Computed values

| Compound | Space group | Functional | Remark | Result |
|---|---|---|---|---|
| Bi5Se8 | F-43m | r2SCAN+rVV10 | - | dNN(Bi–Se) 2.71 Å |
| Sr2InRhO6 | Fm-3m | DFT-r2SCAN | - | Vzz(Sr) 0.00 ×10²¹ V/m²; Vzz(In) 0.00 ×10²¹ V/m²; Vzz(Rh) 0.00 ×10²¹ V/m²; Vzz(O) 10.2 ×10²¹ V/m²; asymmetry parameter η of the O EFG tensor 0.00; magnitude of the O quadrupole coupling constant 6.33 MHz |
| Rb3Pm2ErS6 | C2/m | r2SCAN+rVV10 shifted to the HSE06 gap | 4f levels left out | direct absorption edge (α = 1 μm⁻¹) 3.70 eV; calculated E_onset − Eg 0.55 eV; direct absorption edge (α = 10 μm⁻¹) 3.79 eV; direct contribution to the absorption coefficient at 589 nm 0.00 per μm; ideal PCE at 0.5 μm absorber thickness (direct transitions only) 0.5 % |
| YIn5I8 | C2 | r2SCAN+rVV10 | - | average Bader charge of Y 1.97 e; average Bader charge of In 0.64 e; average Bader charge of I -0.65 e |